crystal & system & method & remark & C_Q(⁶⁷Zn) [MHz] \\
\hline
amorphous InGaZnO4 of low density (5.24 g/cm³) & Zn atom (bonded to 4 O at 1.93 to 2.01 Å), defect-free, quenched sample 8 & LAK on r2SCAN geometries & such values missed their lab check; a learned potential made the glass & -20.8 \\